## Bi4AsPSe3S in Cm
PBEsol results
energy of formation: -0.2 eV/atom

## CdGe2Sn3Se6 in C2/m
r2SCAN results
energy of formation: -0.3 eV/atom

## Ca2CoPtN in P4/mmm
mBEEF results
energy of formation: -0.6 eV/atom

## CuSe2O5 in C2/c
SevenNet-0+D3(BJ) (machine-learned potential) results
remark: not the ground state
energy of formation: -0.7 eV/atom

## ZrAu2Ga in Fm-3m
PBEsol results
energy of formation: -0.5 eV/atom

## ScZrRuFe in F-43m
MACE-MPA-0 (machine-learned potential) results
energy of formation: -0.4 eV/atom

## Ta2NbWSe6 in R3
TM results
energy of formation: -0.5 eV/atom

## Pb4Se3S in Cm
r2SCAN results
energy of formation: -0.5 eV/atom

## MgCdSi2Sb2P2 in C2
PBEsol+D3(BJ) results
energy of formation: 0.0 eV/atom

## TaAu in Pm-3m, 1/1 SL
MACE-MPA-0 (machine-learned potential) results
energy of formation: 0.2 eV/atom

## CdBeSe2 in I-42d
PBEsol results
energy of formation: -0.7 eV/atom

## Cu2PtIn in I4/mmm
HSE06 results
remark: doubtful: it includes the strain energy of another functional's geometry
energy of formation: -0.3 eV/atom